Computed values

At the r²SCAN level, a (010)-oriented Pt₆Ni₅Si surface in Cmmm (17.3 Å thin film) (remark: doubtful) shows a density of states within about 0.2 eV of the Fermi level of 0.945 states/eV per atom and a spin polarisation near the Fermi level of -63.87 %.
At the r²SCAN level, a (010)-oriented HfNbTi₂C₄ surface in Cm (7.8 Å thin film) shows a density of states within about 0.2 eV of the Fermi level of 0.276 states/eV per atom.
At the BLYP level, La₂AuGe in P4/mmm shows a density of states within about 0.2 eV of the Fermi level of 1.020 states/eV per atom and a mean Fermi velocity of 3.108 10⁵ m/s.
At the LDA level, a sheet of PtSe₄ in P2₁/c (layer count 2) shows a density of states within about 0.2 eV of the Fermi level of 0.382 states/eV per atom.
According to PBEsol, RuCoNi₂ in R-3m has a density of states within about 0.2 eV of the Fermi level of 1.351 states/eV per atom, a mean Fermi velocity of 2.860 10⁵ m/s, a spin polarisation near the Fermi level of -34.21 % and a largest spin moment on one atom of 1.712 μB.
According to r2SCAN+SOC, a (110)-oriented ScAuAgGa surface in F-43m (6.9 Å thin film) (remark: doubtful: the cells may differ in a second way, such as a distortion that only some of them made, so their differences needn't come from the stated change) has a density of states within about 0.2 eV of the Fermi level of 0.560 states/eV per atom.
According to PBEsol, a (100)-oriented Zr₂AgAl₂ surface in P4/mbm (16.6 Å thin film) has a density of states within about 0.2 eV of the Fermi level of 0.624 states/eV per atom.
According to r²SCAN, the (100) surface of UFe2Si2 in I4/mmm (3.9 Å film) (remark: doubtful) has a density of states within about 0.2 eV of the Fermi level of 0.545 states/eV per atom, a spin polarisation near the Fermi level of -39.92 % and a largest spin moment on one atom of 2.158 μB.
According to r2SCAN+rVV10, a sheet of TaSnS4 in P21/m (2 layers) has a density of states within about 0.2 eV of the Fermi level of 0.222 states/eV per atom.
According to r²SCAN, a (110)-oriented Mg₄Sc₃Ag surface in P4/mmm (7.4 Å thin film) has a density of states within about 0.2 eV of the Fermi level of 1.076 states/eV per atom.
At the MS-PBEl level, Ti₈Ta in I4/mmm shows a density of states within about 0.2 eV of the Fermi level of 1.536 states/eV per atom.
According to HSE06, a (10-10)-oriented Sc₃Pt₃CuGe₂ surface in P-62m (11.4 Å thin film) has a density of states within about 0.2 eV of the Fermi level of 0.478 states/eV per atom.
At the HSE06 level, a (110)-oriented NiCu₄Al₅ surface in P4/mmm (8.3 Å thin film) shows a density of states within about 0.2 eV of the Fermi level of 0.227 states/eV per atom.
At the r2SCAN+SOC level, a (100)-oriented MgLaCu₂Al surface in I-4m2 (4.1 Å thin film) (remark: doubtful) shows a density of states within about 0.2 eV of the Fermi level of 0.912 states/eV per atom.
At the r²SCAN level, the (001) surface of TiPd4 in I4/m (3.8 Å film) shows a density of states within about 0.2 eV of the Fermi level of 0.844 states/eV per atom.
At the HSE06 level, a (110)-oriented Ti₅Ru₄Ga surface in P4/mmm (4.3 Å thin film) shows a density of states within about 0.2 eV of the Fermi level of 0.543 states/eV per atom.
According to r²SCAN, a (10-10)-oriented Ca₂Pd surface in P-62m (13.6 Å thin film) has a density of states within about 0.2 eV of the Fermi level of 0.461 states/eV per atom.
According to HSE06, a (100)-oriented IrCuZnGa surface in I-4m2 (3.8 Å thin film) has a density of states within about 0.2 eV of the Fermi level of 0.283 states/eV per atom.
According to HISS, a (10-10) film of Y₃NiIn₅ (about 13 Å thick, orientation given in the ordered crystal's axes, with thallium in place of the outermost indium) has a density of states within about 0.2 eV of the Fermi level of 0.359 states/eV per atom.
According to HSE12, a (10-10)-oriented RhCu₅ surface in R32 (7.6 Å thin film) has a density of states within about 0.2 eV of the Fermi level of 0.235 states/eV per atom.
According to HSE06, the (100) surface of YCu2Ga2 in P4/nmm (6.1 Å film) has a density of states within about 0.2 eV of the Fermi level of 0.507 states/eV per atom.
According to rVV10, a sheet of VSnPtSe₆ in Cm (layer count 2) has a density of states within about 0.2 eV of the Fermi level of 0.368 states/eV per atom, a spin polarisation near the Fermi level of 70.70 % and a largest spin moment on one atom of 1.187 μB.
At the r2SCAN+D3(BJ) level, a sheet of TaMoS4 in Pmma (1 layer) shows a density of states within about 0.2 eV of the Fermi level of 0.396 states/eV per atom.
According to r²SCAN, a (001)-oriented Pd₄Al surface in P2₁3 (13.2 Å thin film) has a density of states within about 0.2 eV of the Fermi level of 0.494 states/eV per atom.